Simulation summary

Q: What does HSE06 hybrid DFT give for the (11-20) face of hexagonal CsVCl3 [#194] (14.4 Å film) (remark: not the ground state)?
A: The electron affinity is 1.8 eV.

Task: estimate the r2SCAN meta-GGA result for the (010) face of ordered AlP0.8Sb0.2 [#8] (7.9 Å film).
Answer: electron affinity 4.2 eV